Computed values

The Rh_Al defect in NbAl3 (I4/mmm, #139) (most stable of the symmetry-inequivalent sites, chemical-potential limits from the pure elements or the onset of spontaneous vacancies, other compounds neglected) was studied in optB86b-vdW on r2SCAN geometries (remark: not checked against measurements), where its solution energy (Nb-rich, Rh from bulk Rh) equals -0.53 eV and its solution energy (Al-rich, Rh from bulk Rh) equals 0.03 eV.
Within r2SCAN+rVV10 on rescaled r2SCAN geometries, B hopping between interstitial positions in HfC (Fm-3m, #225) (remark: not checked against measurements) is found to have a migration barrier for diffusion in three dimensions (without zero-point energy) of 0.66 eV and a migration barrier for diffusion in three dimensions (with zero-point energy from r2SCAN) of 0.66 eV.
A nearest-neighbor Li_Zn–S_O pair in wurtzite ZnO (ground-state structure at each charge state q) was studied in HSE06 (remark: not checked against measurements), where its relaxation volume (charge -1, Fermi level at the valence band top) equals 7.8 Å³, its relaxation volume (charge -1, Fermi level at the conduction band bottom) equals 5.3 Å³, its slope of the formation energy with tensile biaxial strain in the (001) plane (charge -1, Fermi level at the valence band top) equals -66 meV/%, its slope of the formation energy with tensile strain under uniaxial stress along [100] (charge -1, Fermi level at the valence band top, minimum over orientations) equals -21 meV/% and its slope of the formation energy with tensile strain under uniaxial stress along [100] (charge -1, Fermi level at the valence band top, maximum over orientations) equals -13 meV/%.
Within rev-vdW-DF2, CH3CCHC(CH3)O adsorbed on Al/Cu-terminated η2-CuAl(001) (axes b < c < a) is found to have a shortest bond from adsorbate C to surface Al of 1.97 Å, a shortest bond from adsorbate C to surface Cu of 2.17 Å, a shortest bond from adsorbate O to surface Al of 1.83 Å, a longest C-C bond length within the adsorbate of 1.53 Å and a C-O bond length within the adsorbate of 1.30 Å.
Within r²SCAN, an O atom (bonded to 3 In and 1 Zn at 2.05 to 2.35 Å) in amorphous indium zinc oxide with an atomic In:Zn ratio of 5:1 (quenched structure 7, no defects) (remark: such values missed their lab check; a learned potential made the glass) is found to have a quadrupole coupling C_Q of ¹⁷O of 1.92 MHz and a field-gradient asymmetry η of 0.69.
Within HSE06 ΔSCF on r2SCAN+rVV10 geometries, an N atom (bonded to 2 C and Si; one of 2 alike) of intact adsorbed SiH(NMe2)3 on dried amorphous SiO2, with strained, exposed Si and 1.4 free OH per nm² (coverage 0.69 per nm²) (remark: not checked against measurements; one small patch, and a learned potential made the glass; the surface is metastable, as it has a lower form; at best metastable, as a reacted form is lower) is found to have a core-level N 1s binding-energy shift (relative to N bonded to 2 C and Si in gaseous SiH(NMe2)3) of 1.00 eV.
Within CCSD(T)//PBE0-D3(BJ), the gas-phase reaction Cu(Me-amd) → Cu + Me-amd (Me-amd: N,N'-dimethylacetamidinato) (remark: not checked against measurements; the program warned about an electronic state) is found to have a bond dissociation enthalpy at 298 K of 280.8 kJ/mol.
A Zn atom (with a share of the trapped electrons; neighbours O at 1.91, 1.95 and 2.02 Å; nearest metal In at 2.60 Å; 2.06 Å from the defect) at an O vacancy with one H 3.1 Å away (charge -1; as H on metal; the missing O was bonded to 2 Ga and 1 Zn; the metals nearest to the vacant site are In at 1.8 Å, Zn at 2.1 Å, Ga at 2.7 Å, In at 3.0 Å and Ga at 3.1 Å) in amorphous multicomponent oxide with In, Ga and Zn cations in a mole ratio of 1:1:2 was studied in r²SCAN (remark: not checked against measurements; a learned potential made the glass; it may ionize in a larger cell; metals trap two of the electrons, and in HSE06 such forms are almost never as stable as charge +1; without the cell's charged background, about 0.2 eV higher per unit of positive charge; with the core hole its sign may differ), where its initial-state Zn 1s binding-energy shift (relative to its element's mean in the defect-free film) equals 0.23 eV and its initial-state Zn 1s binding-energy shift (relative to the same atom without the defect) equals 0.43 eV.
Within r²SCAN, a Ga atom (bonded to 4 O; 3.83 Å from the defect) at an O vacancy holding one H (charge +1; as H on metal; the missing O was bonded to 3 Ga; nearest metals Ga at 2.0 Å, Ga at 2.1 Å, Ga at 2.2 Å, In at 3.5 Å and In at 3.7 Å) in amorphous indium gallium oxide with an atomic In:Ga ratio of 1:5 (remark: such values missed their lab check; a learned potential made the glass; the sign means little, as η is near 1) is found to have a quadrupole coupling C_Q of ⁷¹Ga of 15.5 MHz and a field-gradient asymmetry η of 0.93.
the dissociation of adsorbed SiCl3I into adsorbed SiCl3 and I on the Co/Si-terminated CoSi2(110) surface was studied in RPBE//rev-vdW-DF2, where its energy of the transition state relative to the gas-phase reactant equals 0.74 eV.
Within PBEsol, random substitution of aluminum by chlorine in Ru2Al3 (I4/mmm, #139) (c = 6.0/100 per lattice site, or 10% relative to Al sites only) is found to have a density of 6.94 g/cm³ and a volume change from the perfect crystal with as many sites (uncertain by 0.5 points or more) of 1.5 %.
Within rev-vdW-DF2, SiH4 on TaSi2(10-12) with Si termination and an Cl precoverage of 9.2 per nm² (lateral cell area: 1.53 nm²) (remark: this method missed its lab check on clean surfaces; the surface itself rearranges; an adsorbed state may be short-lived; the layer has a lower arrangement that the search missed; may include a further rebuilding of the surface; the layer is metastable; the clean surface was searched harder than the layer; it binds differently on the clean surface) is found to have a change in adsorption energy from the clean surface (positive if weaker) of 0.61 eV.